When a (311)-oriented surface of carbon (C) in Fd-3m (18.2 Å slab, cut between atomic planes 0.80 Å apart, reconstructed in a cell of 4.36 × 5.03 Å at 107°) is calculated with r2SCAN (remark: may be a surface state), the ionization energy from the highest occupied level is 6.21 eV. When a (10-11)-oriented surface of alumina (Al2O3) in R-3c (corundum-type structure, 15.7 Å slab, with a stepped cut in a cell of 5.13 × 8.46 Å at 95°) is calculated with r2SCAN (remark: may be a surface state), the ionization energy from the highest occupied level is 7.78 eV.